Calculated properties

crystal & symmetry & method & formation energy [eV per atom] \\
\hline
Cs2I6InRb3 & C2/m & r2SCAN+rVV10 & -1.5 \\
BCaRh4 & P6/mmm & DFT-r2SCAN & -0.4 \\